DFT results

1. cubic KBaHf$_2$O$_6$ in #225: r2SCAN electronic density of states near the Fermi level (within about 0.2 eV) 0.623 states/eV per atom
2. rhombohedral Ge$_3$La$_2$S$_6$ in #160: rVV10 K$_0$ 31 GPa
3. orthorhombic CrCo$_2$ in #69: HSE06 cell volume per atom 10.2 Å³/atom
4. Sc6InAlN8 in R3m: PET-OMat-S+D3(BJ) (machine-learned potential) softest optical mode frequency at q = 0 (negative if unstable) 72.76 cm⁻¹, lattice thermal conductivity at 300 K, averaged over x, y and z 12.27 W m⁻¹ K⁻¹, phonon thermal conductivity perpendicular to the c-axis at 300 K 14.23 W m⁻¹ K⁻¹, phonon thermal conductivity along the c-axis at 300 K 8.336 W m⁻¹ K⁻¹, average lattice thermal conductivity of the isotopically pure crystal at 300 K 12.27 W m⁻¹ K⁻¹
5. triclinic Al$_7$P$_4$Sb$_2$As in #1: r2SCAN cell volume per atom 23.1 Å³/atom
6. NbVRu in Cm: RPA@r2SCAN (remark: doubtful: it includes the strain energy of another functional's geometry) ΔE$_{mix}$ vs. I4/mmm V$_2$Ru and I4/mmm Nb$_2$Ru 47.76 meV per atom
7. cubic BaPt$_4$Cd in #216, +2% biaxial strain parallel to (001): r2SCAN+SOC cell volume per atom 19.8 Å³/atom
8. tetragonal YLuV$_2$Se$_8$ in #82: r2SCAN E$_{form}$ -1.08 eV per atom
9. tetragonal RuPd$_2$Al$_3$ in #123: HISS electronic density of states near the Fermi level (within about 0.4 eV) 0.196 states/eV per atom
10. tetragonal Ba$_4$MgZn$_3$Ge$_4$ in #121: BEEF-vdW cell volume per atom 27.9 Å³/atom
11. tetragonal ZrNb$_2$CN$_2$ in #139: r2SCAN+D3(BJ)+SOC cell volume per atom 11.3 Å³/atom
12. orthorhombic Mg$_3$Te$_2$Se in #71: PBEsol E$_{form}$ -0.95 eV per atom
13. rhombohedral Se$_4$O$_9$ in #148: r2SCAN+D3(BJ) computed E$_{gap}$ 1.93 eV
14. triclinic CdAlInSeTe$_3$ in #1: PBEsol hole effective mass (harmonic mean over directions) 0.270 m_0, Voigt–Reuss–Hill shear modulus 16.22 GPa, VRH-averaged elastic modulus E 41.02 GPa, largest normal-mode wavenumber at the simulation cell's Brillouin-zone center 336.6 cm⁻¹, ΔE$_{mix}$ vs. P1 CdAl$_2$SeTe$_3$ and P1 CdIn$_2$SeTe$_3$ -2.243 meV per atom, Poisson's ratio from the Hill-averaged bulk and shear moduli 0.264
15. trigonal In$_2$GaAs$_2$Sb in #156, ε_[0001] = -0.8%, uniaxial: HSE06 computed E$_{gap}$ 0.00 eV
16. tetragonal Ir$_5$Ru$_3$ in #123: SevenNet-l3i5 (machine-learned potential) softest optical mode frequency at q = 0 (negative if unstable) 58.03 cm⁻¹
17. monoclinic SiGeO$_4$ in #9, +0.8% biaxial strain parallel to (001): r2SCAN cell volume per atom 15.7 Å³/atom
18. monoclinic CsK$_2$TlCl$_4$ in #10, +2.4% (001) biaxial strain, out-of-plane dimension fixed: r2SCAN mean nearest-neighbour distance 3.242 angstrom, minimum first-shell distance around Tl 3.330 angstrom, longest Tl–neighbour distance in the first coordination sphere 3.338 angstrom
19. orthorhombic Ca$_3$GeF$_2$ in #63, in the unit cell of Ca$_3$SnF$_2$: HSE06 computed E$_{gap}$ 1.09 eV
20. trigonal ZrMoC in #157: PBEsol cell volume per atom 14.0 Å³/atom
21. CaZnAg4 in F-43m: HSE06 electronic density of states near the Fermi level (within about 0.2 eV) 0.454 states/eV per atom
22. monoclinic BiInSe$_3$ in #11: HSE06 cell volume per atom 28.8 Å³/atom
23. hexagonal Ni$_2$InSn in #194: r2SCAN bulk resistivity at room temperature 8.3 uOhm cm
24. monoclinic Ti$_2$NbV$_2$Fe in #12, -1.5% biaxial strain parallel to (100): r2SCAN longest Ti–neighbour distance in the first coordination sphere 3.135 angstrom, strain perpendicular to the (100) plane 1.567 %
25. B2 PdCu in Pm-3m: PBEsol electronic density of states near the Fermi level (within about 0.2 eV) 1.032 states/eV per atom, mean Fermi speed 2.927 10⁵ m/s
26. Ag2GeSe2Te in Imm2: PET-OMAD-S (machine-learned potential) K$_0$ 50 GPa
27. WSe3 in Im-3, -3% biaxial strain in the (001) plane, other dimensions held: r2SCAN mean nearest-neighbour distance 2.449 angstrom, minimum first-shell distance around W 2.441 angstrom, longest W–neighbour distance in the first coordination sphere 2.471 angstrom
28. orthorhombic Sc$_2$Co$_2$MnRuGe$_4$ in #21: LDA (remark: not the ground state; doubtful) E$_{form}$ -0.50 eV per atom
29. rhombohedral Ga$_3$BP$_4$ in #160: PBEsol (remark: doubtful) direction-averaged optical dielectric constant 10.72, isotropically averaged refractive index n(λ → ∞) 3.274
30. tetragonal NbW$_5$Ta$_2$ in #139: PET-OMAD-S (machine-learned potential) softest optical mode frequency at q = 0 (negative if unstable) 130.9 cm⁻¹
31. titanium copper boride (Ti₂CuB₂) in Cmmm: HSE06 (remark: without LO-TO splitting) maximum zone-center phonon frequency (no LO-TO splitting) 865 cm⁻¹
32. monoclinic TaNbPd$_4$ in #12: mBEEF cell volume per atom 15.3 Å³/atom